{"formula": "Ti-Rh-Cd compound TiRh2Cd", "sg": "#123", "xc": "DFT (r2SCAN)", "reflectance trough wavelength [nm]": 480, "reflectivity at the dip [%]": 45}
{"formula": "PtSbSe", "sg": "#198", "xc": "DFT (r2SCAN)", "reflectance trough wavelength [nm]": 720, "reflectivity at the dip [%]": 34}
{"formula": "CsTl2TeSe", "sg": "P21/m", "xc": "r2SCAN+rVV10", "reflectance trough wavelength [nm]": 530, "reflectivity at the dip [%]": 25}
{"formula": "Ru-Rh compound Ru3Rh", "sg": "#187", "xc": "DFT (r2SCAN)", "reflectance trough wavelength [nm]": 690, "reflectivity at the dip [%]": 68}
{"formula": "AuGaGe (gold gallium germanide)", "sg": "#186", "xc": "DFT (r2SCAN)", "reflectance trough wavelength [nm]": 670, "reflectivity at the dip [%]": 43}
{"formula": "Ru9Zn7Sb8 (ruthenium zinc antimonide)", "sg": "#225", "xc": "DFT (r2SCAN)", "reflectance trough wavelength [nm]": 740, "reflectivity at the dip [%]": 38}
{"formula": "Mn-Fe compound MnFe7", "sg": "#139", "xc": "DFT (r2SCAN)", "reflectance trough wavelength [nm]": 460, "reflectivity at the dip [%]": 46}
{"formula": "MgIr2Al", "sg": "P4/mmm", "xc": "DFT (r2SCAN)", "reflectance trough wavelength [nm]": 680, "reflectivity at the dip [%]": 40}
{"formula": "ordered Sr0.5Ca0.5Zn2", "sg": "#216", "xc": "DFT (r2SCAN)", "reflectance trough wavelength [nm]": 540, "reflectivity at the dip [%]": 67}
{"formula": "MnPd2As (manganese palladium arsenide)", "sg": "#225", "xc": "DFT (r2SCAN)", "reflectance trough wavelength [nm]": 450, "reflectivity at the dip [%]": 46}
{"formula": "YbTaH7", "sg": "P21/m", "xc": "DFT (r2SCAN)", "reflectance trough wavelength [nm]": 480, "reflectivity at the dip [%]": 17}
{"formula": "Sc-Pd-Ag-Zn compound ScPdAgZn", "sg": "#216", "xc": "DFT (r2SCAN)", "reflectance trough wavelength [nm]": 570, "reflectivity at the dip [%]": 27}
{"formula": "Y-Sn-Bi compound YSnBi2", "sg": "#123", "xc": "r2SCAN+rVV10", "reflectance trough wavelength [nm]": 460, "reflectivity at the dip [%]": 54}
{"formula": "Sr-Tl-Pb compound Sr3Tl2Pb", "sg": "#65", "xc": "DFT (r2SCAN)", "reflectance trough wavelength [nm]": 510, "reflectivity at the dip [%]": 46}
{"formula": "Ta2AgAl3", "sg": "P63/mmc", "xc": "DFT (r2SCAN)", "reflectance trough wavelength [nm]": 670, "reflectivity at the dip [%]": 51}
{"formula": "Ca2Pt6ZnB (calcium platinum zinc boride)", "sg": "#166", "xc": "DFT (r2SCAN)", "reflectance trough wavelength [nm]": 530, "reflectivity at the dip [%]": 51}